* C12H16NiO2S8 (P-1): LDA+U (remark: doubtful) average electron effective mass 2.36 m_0